| crystal | case | theory | remark | Zn 1s binding energy shift in the initial-state approximation, relative to the Zn mean in the pristine film [eV] | initial-state Zn 1s core-level binding energy shift relative to the same atom in the defect-free structure [eV] |
|---|---|---|---|---|---|
| low-density amorphous InGaZnO4 (4.75 g/cm³) | Zn atom (bonded to 4 O; 3.51 Å from the defect) at an O vacancy holding one H (charge +1; as H on metal; the missing O was bonded to 1 In and 2 Ga; nearest metals In at 2.0 Å, Ga at 2.7 Å, Ga at 2.9 Å, Zn at 3.2 Å and Zn at 3.3 Å) | r2SCAN | not checked against measurements; a learned potential made the glass; includes a lasting rearrangement of the glass; without the cell's charged background, about 0.2 eV higher per unit of positive charge; with the core hole its sign may differ | 0.10 | -0.12 |